β-beryllium oxide, point defect Sb_Be, 1 in 32
functional: DD-RSH-CAM
theoretical gap between filled and empty levels: 3.753 eV
net spin moment of the cell: 1 μB
largest spin moment on one atom: 0.159 μB

monoclinic ordered In0.25Ga0.75Sb [Pm, monoclinic]
functional: MS1
theoretical gap between filled and empty levels: 0.000 eV

tetragonal Rb2CuAuCl2Br4 [I4/mmm, tetragonal], point defect Se_Br, 1 in 12
functional: DSH
theoretical gap between filled and empty levels: 0.000 eV
net spin moment of the cell: 1 μB
largest spin moment on one atom: 0.822 μB

rhombohedral Mn2Cr3GaS8 [R-3m, rhombohedral]
functional: TM
theoretical gap between filled and empty levels: 0.063 eV

monoclinic Mg2Pb5S5Se2 [Cm, monoclinic]
functional: LDA
theoretical gap between filled and empty levels: 0.132 eV

karrooite (magnesium dititanate), point defect Ag_Mg, 1 in 6
functional: RS-DDH
theoretical gap between filled and empty levels: 2.614 eV
net spin moment of the cell: 1 μB
largest spin moment on one atom: 0.532 μB

SrSi2-type barium disilicide
functional: SG4
remark: doubtful: the k-points may have missed a band edge, or a crossing of bands
theoretical gap between filled and empty levels: 0.084 eV

stannite Cu2CdGeSe4 [I-42m], Hf substituting for Cd, 1 in 4
functional: HSE06
remark: doubtful: a missing or small moment may come from starting with too little spin, or none
theoretical gap between filled and empty levels: 0.000 eV
net spin moment of the cell: 0.000 μB
largest spin moment on one atom: 0.000 μB

orthorhombic ordered Ga0.75Al0.25P0.5Sb0.5 [Pmm2, orthorhombic], point defect Hg_Ga (site 2 of 3), 16.7% Hg
functional: rev-vdW-DF2
theoretical gap between filled and empty levels: 0.000 eV

rhombohedral ZnSb2Te [R3m, rhombohedral], point defect Br_Te, 1 in 7
functional: r2SCAN+D3(BJ)
theoretical gap between filled and empty levels: 0.000 eV

MgHg2Zn2Te5 [Cm], neutral Zn-on-Hg antisite (site 1 of 2), 30-atom cell
functional: LDA
theoretical gap between filled and empty levels: 0.136 eV
theoretical widest gap near the Fermi level: 0.264 eV

orthorhombic Co3B2O6 [Pnnm, orthorhombic], point defect Cu_Co (site 1 of 2), 1 in 12
functional: PBEsol
remark: not the ground state
theoretical gap between filled and empty levels: 0.000 eV

monoclinic ordered Cd0.25Zn0.75S0.5Te0.5 [Cm, monoclinic], point defect Ga_Zn (site 6 of 6), 1 in 12
functional: PBEsol
remark: doubtful: the moment doesn't fit the electron count, so bands are partly filled on this k-mesh
theoretical gap between filled and empty levels: 0.000 eV

hexagonal ordered W0.5Mo0.5Se2 [P-6m2, hexagonal], point defect Nb_W, 1 in 4
functional: TASK
theoretical gap between filled and empty levels: 0.000 eV

trigonal ZrPt2S3Se3 [P3m1, trigonal], point defect As_Se (site 2 of 3), 1 in 12
functional: r2SCAN+D3(BJ)
theoretical gap between filled and empty levels: 0.000 eV

Ga4As3Sb [C2221], Se substituting for As (site 1 of 2), 1 in 12
functional: PBEsol
theoretical gap between filled and empty levels: 0.000 eV

monoclinic In6GaAs6Sb [Cm, monoclinic]
functional: r²SCAN
theoretical gap between filled and empty levels: 0.000 eV

Sn3Ge3Si10 [Cm], neutral Sn vacancy (next to 1 Ge and 3 Si), 32-atom cell
functional: HSE06
theoretical gap between filled and empty levels: 0.000 eV

tetragonal potassium tetrafluoroargentate(III) [I4/mcm, tetragonal], neutral point defect Va_Ag, 24-atom cell
functional: DD-r2SCANH
theoretical gap between filled and empty levels: 3.253 eV
net spin moment of the cell: 3 μB
largest spin moment on one atom: 0.649 μB

trigonal lithium hexafluorotitanate [P-31m, trigonal], point defect O_F, 16.7% O
functional: DSH
theoretical gap between filled and empty levels: 7.112 eV
net spin moment of the cell: 1 μB
largest spin moment on one atom: 0.792 μB

zirconium monotelluride, point defect Br_Te in a sheet, 1 in 18
functional: PBEsol
theoretical gap between filled and empty levels: 0.000 eV

cubic K2LiCrF6 [Fm-3m, cubic], point defect Pt_Cr, 1 in 4
functional: OFR2
theoretical gap between filled and empty levels: 0.875 eV

tetragonal lead(II) oxide [I4/m, tetragonal], neutral point defect Va_O, 24-atom cell
functional: DD-r2SCANH
theoretical gap between filled and empty levels: 1.381 eV

tetragonal tantalum tetratelluride [P4/mcc, tetragonal], vanadium-on-Ta substitution, 1 in 8
functional: WC
remark: doubtful: the moment doesn't fit the electron count, so bands are partly filled on this k-mesh
theoretical gap between filled and empty levels: 0.000 eV

monoclinic Ag2HgSnSSe3 [Cm, monoclinic]
functional: TPSS
theoretical gap between filled and empty levels: 0.000 eV

tetragonal In4N2PAs [P-42m, tetragonal], neutral point defect Va_P, 32-atom cell
functional: OFR2
theoretical gap between filled and empty levels: 0.000 eV

monoclinic tritin tetroxide [P2_1/c, monoclinic], point defect Te_Sn (3-fold site), 1 in 12
functional: LDA
theoretical gap between filled and empty levels: 0.730 eV

K3Ir2O6 [R-3], Na substituting for K, 1 in 12
functional: LDA
theoretical gap between filled and empty levels: 0.023 eV

tetragonal TiMnO4 [I-4m2, tetragonal], point defect Fe_Mn, 1 in 5
functional: PBEsol+U
theoretical gap between filled and empty levels: 0.228 eV

chalcopyrite copper indium diselenide [I-42d, tetragonal], point defect Pt_In, 1 in 8
functional: HSE06
remark: doubtful: the cell isn't fully relaxed
theoretical gap between filled and empty levels: 0.000 eV

β-aluminum titanate [Cmcm, orthorhombic], point defect Cu_Al, 1 in 12
functional: HSE06
theoretical gap between filled and empty levels: 2.474 eV

trigonal ordered Rb0.5K0.5SnBi [P3m1, trigonal], neutral point defect H_i, 24-atom cell
functional: MGGAC
theoretical gap between filled and empty levels: 0.000 eV